| crystal | space group | system | functional | remark | work function Φ [eV] | experiment |
|---|---|---|---|---|---|---|
| NbV | - | slab cut parallel to the (010) plane, around 14 Å thick, {110} surface in the parent cubic setting, substitutional W on the outermost V sites | PBEsol | - | 4.76 | - |
| (110) WAs surface | I41md | 7.1-Å-thick slab | PBEsol | - | 4.56 | - |
| AuCu3-type YSn3 | Pm-3m | (111) surface, 10.7 Å film | LDA | - | 4.25 | - |
| Heusler FeCo2Ge | Fm-3m | (110) surface, 4.0 Å film | PBEsol | - | 4.73 | - |
| (110) AlCu surface | P4/mmm | 11.8-Å-thick slab | PBE | - | 4.46 | - |
| (11-20) AuAg3 surface | R-3m | 7.2-Å-thick slab | LDA | - | 4.53 | - |
| (110) HfTiGe2Si2 surface | F222 | 6.5-Å-thick slab | PBE | - | 4.51 | - |
| TiGe2 (titanium digermanide) | - | slab cut parallel to the (001) plane, around 11 angstroms thick, outermost titanium swapped out for molybdenum | PBEsol | - | 4.56 | - |
| PtNiSi2 | Pmc21 | (010) surface, 11.7 Å film | PBEsol | - | 4.60 | - |
| NbMoSe4 | Pmmn | freestanding sheet, 2 ML | LDA | - | 5.91 | - |
| (001) alpha-tungsten disilicide surface | - | 7.8-Å-thick slab | WC | - | 4.54 | WSi2 (I4/mmm): work function = 4.62 eV |
| (110) VCoCuAl surface | P4mm | 3.9-Å-thick slab | PBE | - | 4.54 | - |
| Lu (lutetium) | P63/mmc | (0001)-oriented surface, 21.9-Å-thick slab | PBEsol | - | 3.44 | Lu (P63/mmc): work function = 3.33 eV (polycrystal) |
| NiSi (nickel monosilicide) | - | slab cut parallel to the (001) plane, slab thickness of about 11 Å | PBEsol | - | 4.54 | - |
| (0001) Li5Sn2 surface | R-3m | 6.6-Å-thick slab | PBE | - | 2.83 | - |
| Sb2Se2Te | - | Si_{Sb} (next to 6 Se) in a sheet, doped with 25% silicon, biaxially strained in-plane by -1.6% | PBEsol | doubtful | 5.02 | - |